Simulation summary

bare silicon (001) surface with a 2×1 reconstruction, band of the rock of SiH3 bonded to C (mixed with the motion of the slab's own bonds; skeletal bend at C bonded to four Si; the lower in wavenumber of 2 such; one mode per cell) at the reacting site after the step SiH4(g) → SiH3* + H* (at the two atoms of one dimer (bare Si and bare C)), computational cell 2.4 nm² in area by rev-vdW-DF2 (remark: not checked against measurements; the product may have lower forms) → IR intensity per cell with the field normal to the surface 0.0 km/mol
GaN (P63mc) at a doping level of 2.7×10²¹ cm⁻³ (6.25% substitution of N by O), periodically repeated neutral dopants, lattice constants fixed at the undoped r2SCAN values, no SOC by DFT-r2SCAN (remark: the same calculation in HSE06 missed its lab check) → optical effective mass of electrons m*_opt 0.611 m_e, Drude plasma frequency 2.49 eV